DFT results

amorphous SiO$_{2}$ with an orthorhombic Hf$_{0.5}$Zr$_{0.5}$O$_{2}$(100) overlayer, Zr atom (bonded to 1 H at 1.90 Å and 6 O at 2.16 to 2.30 Å; bonded to the added H; 1.3 Å into the orthorhombic Hf0.5Zr0.5O2 from the interface) at an O vacancy with added 2 H (charge -2; 0.1 Å into the amorphous SiO2 from the interface) in a stack
functional: PBEsol ΔSCF on HSE06 geometries
remark: atoms' shifts narrowly missed their lab check; one small model of the interface; the alloy is an ordered stand-in
ΔE$_{B}$(Zr 3d) relative to the mean defect-free o-Hf$_{0.5}$Zr$_{0.5}$O$_{2}$ line: -1.72 eV
initial-state (ground-state) contribution to the Zr 3d CLS vs. the mean line in pristine orthorhombic Hf$_{0.5}$Zr$_{0.5}$O$_{2}$: -1.40 eV
screening part of the Zr 3d XPS chemical shift, measured from the mean line position within the orthorhombic Hf$_{0.5}$Zr$_{0.5}$O$_{2}$ with the defect absent: -0.32 eV

amorphous ZrO2 on amorphous Al2O3, Zr atom (bonded to 6 O at 2.08 to 2.22 Å and 1 H at 2.15 Å; bonded to the added H; 4.8 Å into the amorphous ZrO2 from the interface) at interstitial H (charge -1; 4.0 Å into the amorphous ZrO2 from the interface) in a stack
functional: HSE06 ΔSCF
remark: atoms' shifts narrowly missed their lab check; one small model of the interface; includes a wider rearrangement of the stack
ΔBE(Zr 3d) vs. the interior mean of defect-free amorphous ZrO$_{2}$: -0.24 eV